First-principles data

formula, space group, case, theory, result
tetragonal SrZn2Al2, "I4/mmm, tetragonal", -, PBEsol, density of states within about 0.2 eV of the Fermi level 0.361 states/eV per atom; shear modulus (Hill average) 44.98 GPa; Young's modulus (Hill average) 109.1 GPa; elastic constant C11 124.2 GPa; elastic constant C12 18.94 GPa; elastic constant C13 44.66 GPa
tetragonal Ta8Ru, "I4/mmm, tetragonal", "(110) surface plane, d_slab = 6.9 Å", HSE06, density of states within about 0.2 eV of the Fermi level 0.808 states/eV per atom
tetragonal MnCo4Al5, "P4/mmm, tetragonal", "(110) surface plane, d_slab = 8.0 Å", PBEsol, density of states within about 0.2 eV of the Fermi level 0.677 states/eV per atom; spin polarisation near the Fermi level -5.53 %; largest spin moment on one atom 2.825 μB
tetragonal Ta5Ru, "P4/mmm, tetragonal", "(110) surface plane, d_slab = 4.5 Å", r2SCAN+SOC, density of states within about 0.2 eV of the Fermi level 1.252 states/eV per atom
orthorhombic Ba2SrPd, "Immm, orthorhombic", "(010) surface plane, d_slab = 9.1 Å", r²SCAN, density of states within about 0.2 eV of the Fermi level 1.070 states/eV per atom
orthorhombic Co3Si, "Cmcm, orthorhombic", "(110) surface plane, d_slab = 14.2 Å", BLYP, density of states within about 0.2 eV of the Fermi level 0.763 states/eV per atom; spin polarisation near the Fermi level -32.29 %; largest spin moment on one atom 1.558 μB
TaV5C6, C2/m, "(010) surface, 13.3 Å film", PBEsol, density of states within about 0.2 eV of the Fermi level 0.551 states/eV per atom
tetragonal Ca4AlSn3, "I4/mcm, tetragonal", "(101) surface plane, d_slab = 8.0 Å", PBEsol, density of states within about 0.2 eV of the Fermi level 0.554 states/eV per atom
monoclinic RhCo4Pt3, "C2/m, monoclinic", "(010) surface plane, d_slab = 5.3 Å", WC, density of states within about 0.2 eV of the Fermi level 1.343 states/eV per atom; spin polarisation near the Fermi level -57.72 %; largest spin moment on one atom 2.099 μB
tetragonal Nb2WSi2, "P4/mbm, tetragonal", -, WC, density of states within about 0.2 eV of the Fermi level 0.564 states/eV per atom
cubic CoFe, "Pm-3m, cubic", "(110) surface plane, d_slab = 4.0 Å", PBEsol, density of states within about 0.2 eV of the Fermi level 0.804 states/eV per atom; spin polarisation near the Fermi level -53.78 %; largest spin moment on one atom 2.796 μB
Pt4Cu5, I4/mmm, "(100) surface, 11.8 Å film", r²SCAN, density of states within about 0.2 eV of the Fermi level 0.655 states/eV per atom
hexagonal Ti2NSb, "P63/mmc, hexagonal", -, BEEF-vdW, density of states within about 0.2 eV of the Fermi level 0.523 states/eV per atom
tetragonal CaCo2As2, "I4/mmm, tetragonal", "(101) surface plane, d_slab = 11.0 Å", vdW-DF-cx, density of states within about 0.2 eV of the Fermi level 0.705 states/eV per atom; spin polarisation near the Fermi level 7.14 %; largest spin moment on one atom 0.175 μB
Pt2AuAg8, C2/m, "(001) surface, 18.3 Å film", HSEsol, density of states within about 0.2 eV of the Fermi level 0.242 states/eV per atom
orthorhombic Y4CN, "Imma, orthorhombic", "(110) surface plane, d_slab = 7.5 Å", r²SCAN, density of states within about 0.2 eV of the Fermi level 0.790 states/eV per atom